With r2SCAN, we obtain for cubic cobalt antimony sulfide (CoSbS) in P213, #198 a bulk modulus K of 119 GPa.
Calculations on cubic YScPdCu in F-43m, #216 with r2SCAN yield a bulk modulus K of 95 GPa.
Calculations on Y2GeO5 in Pnma with r2SCAN yield a bulk modulus K of 152 GPa.
With r2SCAN, we obtain for tetragonal Ho2Au2In in P4/mbm, #127 a bulk modulus K of 93 GPa.